Calculations on BBr3 (space group P63/m) (at 1 GPa) with HSE06+D3 (remark: without LO-TO splitting) yield a top zone-centre optical mode of 818 cm-1.

Calculations on GaAl3SbAs3 (space group R3m) (-3.6% uniaxial strain along [1-100]) with PET-OMAD-S (machine-learned potential) (remark: without LO-TO splitting) yield a top zone-centre optical mode of 363 cm-1.

With HSE06, we obtain for hexagonal close-packed Ti (+1% uniaxial strain along [11-20], other dimensions held) (remark: without LO-TO splitting) a top zone-centre optical mode of 179 cm-1.

Calculations on monoclinic Ag₂CO₃ with PBEsol (remark: without LO-TO splitting) yield a top zone-centre optical mode of 1500 cm-1.

With r2SCAN, we obtain for TaCu₃S₂Te₂ (space group Cmm2, no. 35) (+3% uniaxial strain along [010]) (remark: without LO-TO splitting) a top zone-centre optical mode of 409 cm-1.

Calculations on Fe3Si (space group Fm-3m) (-3.6% uniaxial strain along [110], other dimensions held) with r2SCAN (remark: without LO-TO splitting) yield a top zone-centre optical mode of 390 cm-1.

With rVV10, we obtain for W₂Se₃Te (space group P3m1, no. 156) (+3% biaxial strain in the (0001) plane) (remark: without LO-TO splitting) a top zone-centre optical mode of 272 cm-1.

With MACE-MPA-0 (machine-learned potential), we obtain for AlInCu₂S₂Se₂ (space group P1, no. 1) (remark: without LO-TO splitting) a top zone-centre optical mode of 385 cm-1.